{"compound": "Cs2IrF6", "space_group": "Fm-3m", "system": "+3% biaxial strain in the (111) plane", "method": "DFT (PBEsol)", "net moment [μB per atom]": 0.11}
{"compound": "hexagonal TiAgAl", "space_group": "P6₃/mmc", "method": "r2SCAN meta-GGA", "bulk modulus [GPa]": 121}
{"compound": "orthorhombic Mo₃NP", "space_group": "Cmcm", "method": "r2SCAN meta-GGA", "remark": "without LO-TO splitting", "top optical phonon [cm⁻¹]": 631}
{"compound": "monoclinic Y₂Si₂O₇", "space_group": "P2₁/m", "system": "-1% biaxial strain in the (010) plane", "method": "HSE06 hybrid DFT", "calculated band gap [eV]": 7.12}